- CrMo (Pm-3m, No. 221), (110) surface plane, 8.4 Å film: PBEsol work function 4.8 eV
- UCu2Si2 (I4/mmm), (100) surface, 5.8 Å film: PBEsol work function 4.1 eV